LAK on r2SCAN geometries predicts that an O atom (bonded to 4 Zn; 2.87 Å from the defect) at an O vacancy (charge +2; the missing O was bonded to 2 In and 1 Zn; nearest metals Zn at 2.4 Å, Zn at 2.8 Å, In at 2.9 Å, Ga at 3.9 Å and Zn at 4.0 Å) in low-density amorphous structure of InGaZnO<sub>4</sub> at 4.75 grams per cubic centimetre (remark: such values missed their lab check; a learned potential made the glass; includes a lasting rearrangement of the glass; the sign means little, as η is near 1) has a NQCC C_Q for ¹⁷O of 1.98 MHz.